| compound | symmetry | theory | volume-normalised absorption cross-section of a small spherical particle in water over 400–700 nm [μm²/μm³] | volume-normalised absorption cross-section of a small spherical particle in water over 700–1350 nm [μm²/μm³] |
|---|---|---|---|---|
| In3Ni5Ge2 | Cmcm, No. 63 | r2SCAN meta-GGA | 16 | 6.5 |
| InTaTi6 | R-3m, No. 166 | r2SCAN meta-GGA | 13 | 5.2 |
| Ag2BaAsSe4 | I222, No. 23 | r²SCAN+rVV10 | 12 | 2.5 |
| Ga2ZnIr2NiHf3 | Amm2, No. 38 | r2SCAN meta-GGA | 12 | 4.3 |
| MgB | R-3m | r2SCAN meta-GGA | 27 | 4.4 |
| TiPd8Cu2 | C2/m | r2SCAN meta-GGA | 12 | 2.7 |
| InMo3Te3 | P63/m | r²SCAN+rVV10 | 7.2 | 1.2 |
| NbSc5C4 | C2/m, No. 12 | r2SCAN meta-GGA | 20 | 5.9 |